Calculations on substitutional gold adjacent to lithium at an interstitial site in elemental silicon (charge 0, spin 1, about C3v symmetry) with hybrid DFT (HSE06) (remark: the ground state is unsure) yield a net unpaired spin on all gold atoms combined of 0.35 electrons, a net unpaired spin on all lithium atoms combined of 0.03 electrons and a net unpaired spin on all silicon atoms combined of 1.62 electrons.